First-principles data

Calculations on a (0001)-oriented hcp Cu surface (10.3 Å film) with r2SCAN meta-GGA yield a surface energy of 1.56 J/m². Experiment gives Cu (fcc, Fm-3m) a mean surface energy of 1.7 J/m².

With DFT (PBE), we obtain for Mn incorporated on the Mo sublattice (MnMo) in NbMoAl$_{10}$ [R$\bar{3}$, no. 148] (1 in 4) (remark: doubtful) a net spin moment of the cell of 0.960 μB and a largest spin moment on one atom of 1.219 μB.

Calculations on Bi incorporated on the Te sublattice (BiTe) (next to 2 Mn and 2 Zn) in MnZn$_2$Te$_3$ [Cm, no. 8] (1 in 18) with DFT (PBE) yield a net spin moment of the cell of 1 μB and a largest spin moment on one atom of 4.156 μB.

With DFT-LDA, we obtain for a (010)-oriented WMo$_3$ surface [Immm, no. 71] (6.7 Å film) a work function of 4.97 eV.

With r2SCAN meta-GGA, we obtain for a (11$\bar{2}$0)-oriented 4H-ZnS surface (5.7 Å film) an ionization energy of 6.40 eV. As measured, ZnS (phase not stated) has an ionisation energy of 7.5 eV.

With MACE-MPA-0 (machine-learned potential), we obtain for a neutral vacancy on the Se sublattice (v$_{Se}$) (site 2 of 2) in VSeS [P$\bar{6}$m2, no. 187] (36-atom cell, from the pure elements) (remark: doubtful: it includes the strain energy of another functional's geometry) a formation energy of 1.03 eV.

With DFT (PBEsol), we obtain for TiW3 [C2/m] a volume of 15.6 Å³ per atom.

Calculations on Bi substituting for Te in a sheet of Hf3S5Te (1 in 4) with DFT (PBE) yield a lattice constant a of 6.379 Å, a height between the outermost atoms of 3.575 Å, a mean distance from the doped site to its 3 nearest neighbours of 3.095 Å and a change in area per atom of -0.681 %.

With PBE+D3(BJ), we obtain for a neutral S-on-W antisite (site 3 of 3) in TaW3S4Se4 [P3m1] (36-atom cell) a mean outward shift of the defect site's first shell of neighbours of 0.067 Å and a largest shift of a host atom of 0.141 Å.

With r2SCAN+rVV10, we obtain for a sheet of Sn$_2$GeSSe$_5$ (remark: doubtful) an ionization energy of 6.33 eV.

Calculations on Ag2Ga2SeS3 [C2] with rSCAN (remark: doubtful: it includes the strain energy of another functional's geometry) yield an energy of mixing from AgGaS2 and AgGaSe2 in the I-42d structure of 3.738 meV/atom.

With PBE+D4, we obtain for the (110) surface of Si2N2O [Cmc21] (14.1 Å film) an electron affinity of 2.96 eV.

With DFT (PBEsol), we obtain for the (11-20) surface of SnGe4SeTe4 [R3m] (6.3 Å film) an ionization energy of 4.73 eV.

With r2SCAN+rVV10, we obtain for a sheet of HfSnS$_2$Se$_2$ [P2/m, no. 10] (2 layers) a work function of 6.18 eV.

With DFT (PBEsol), we obtain for Al7GaP2As6 [Imm2] a mean distance from Al to its 4 nearest neighbours of 2.436 Å.

Calculations on a (110) film of Al (about 7 Å thick, with In for the outermost Al) with DFT (PBEsol) yield a density of states within about 0.2 eV of the Fermi level of 0.500 states/eV per atom.

With PBE+D3(BJ), we obtain for a neutral vacancy on the W sublattice (VW) (site 3 of 3) in TaW$_3$Se$_8$ [Pmm2, no. 25] (24-atom cell, from the pure elements) a formation energy of 3.56 eV.

With DFT (PBE), we obtain for HfSSe [Cm, no. 8] a hole mass (harmonic mean over directions) of 0.571 m_e.

Calculations on the (001) surface of SrPtSi [P213] (13.1 Å film) with AM05 (remark: doubtful: it includes the strain energy of another functional's geometry) yield a surface energy of 1.32 J/m².

Calculations on a neutral vacancy on the Mg sublattice (VMg) in antifluorite Mg$_2$Si (24-atom cell) with r2SCAN meta-GGA (remark: doubtful) yield a net spin moment of the cell of 0.293 μB and a largest spin moment on one atom of 0.019 μB.

With RPBE, we obtain for a sheet of TiS$_2$ [P$\bar{3}$m1, no. 164] (3 layers) (remark: doubtful) a density of states within about 0.2 eV of the Fermi level of 0.142 states/eV per atom.

With AM05, we obtain for the (10-10) surface of NiAs-type MgTe [P63/mmc] (18.3 Å film) a surface energy of 0.52 J/m².

Calculations on HfVSe$_4$ [P2/m, no. 10] with PBE+D3(BJ) yield a volume of 21.4 Å³ per atom.

With r2SCAN meta-GGA, we obtain for a (0001)-oriented Y$_2$O$_3$ surface [R$\bar{3}$c, no. 167] (5.1 Å film) an electron affinity of 0.88 eV. In experiments on Y2O3 (Ia-3), the electron affinity is 1.84 eV.

With DFT (PBE), we obtain for a (10$\bar{1}$0)-oriented LiTlGe surface [P6$_3$mc, no. 186] (11.7 Å film) a density of states within about 0.2 eV of the Fermi level of 0.228 states/eV per atom.

With LAK, we obtain for a (010)-oriented SnSi$_2$Ge$_3$ surface [Imm2, no. 44] (12.1 Å film, hydrogen-capped) (remark: doubtful: it includes the strain energy of another functional's geometry) a surface energy relative to the bulk and H2 molecules of 0.150 J/m².

Calculations on Hf$_3$S$_2$Se$_2$Te$_2$ [C2/m, no. 12] with vdW-DF2 (remark: doubtful: it includes the strain energy of another functional's geometry) yield a formation energy of -1.28 eV per atom.

With DFT-LDA, we obtain for Ge$_2$SeTe [P2$_1$/m, no. 11] a formation energy of -0.11 eV per atom.

Calculations on a (100)-oriented TiMoC surface [I$\bar{4}$m2, no. 119] (4.2 Å film) with SevenNet-0 (machine-learned potential) yield a surface energy of 2.05 J/m².

With revTPSS, we obtain for MgCdTeSe [I2$_1$2$_1$2$_1$, no. 24] (remark: doubtful: it includes the strain energy of another functional's geometry) an energy of mixing from MgCdTe2 and MgCdSe2 in the I-42d structure of 14.59 meV/atom.

Calculations on S incorporated on the C sublattice (SC) in Re$_2$C [P6$_3$/mmc, no. 194] (1 in 8) with DFT (PBE) yield a density of states within about 0.4 eV of the Fermi level of 0.285 states/eV per atom.

Calculations on the neutral vacancy (VSi) in diamond cubic Si (32-atom cell, from the pure elements) with DFT (PBEsol) yield a formation energy of 3.71 eV. In the lab, Si (Fd-3m) shows a vacancy formation energy of 4 eV (single crystal, approximate value, deduced from VH4 complex concentration, quenching of hydrogen-doped samples).